Simulation summary

An As(S) center (site 3 of 5) in a sheet of Hf2Zr2S5Te3 (1 in 15) was studied in HSE06 (remark: doubtful: it includes the strain energy of another functional's geometry), where its substitutional energy equals 2.3 eV.